Computed values

[HSE06] cubic HfPtNi₄ [F4̄3m], substitutional cobalt impurity at the platinum site, substituted fraction x = 1/4: electron spin polarization in an energy window around EF = -11.26 %, cell spin magnetic moment = 8.886 μ_B, largest local spin magnetic moment μ_spin = 1.907 μ_B